We ran r²SCAN on CsCuNaP (P2_1/m, no. 11) and found that its volume is 29 Å³ per atom. When Ba3OSi (I4/mcm, no. 140) is calculated with GGA-PBEsol, the volume is 30 Å³ per atom. We ran HSE on BeP2 (P4_12_12, no. 92) and found that its volume is 16 Å³ per atom. We ran GGA-PBEsol on BaSrAg2AsSb (Imm2) and found that its volume is 27 Å³ per atom. When Ag4ScY (P4/mmm, no. 123) is calculated with r²SCAN, the volume is 20 Å³ per atom. We ran GGA-PBEsol on AuIn8 (I4/mmm) and found that its volume is 24 Å³ per atom. When MgZn3O4 (C2/m) is calculated with MACE-MPA-0 (machine-learned potential), the volume is 13 Å³ per atom. When Co2Fe6Mn (R-3, no. 148) is calculated with MEAM (force field), the volume is 12 Å³ per atom.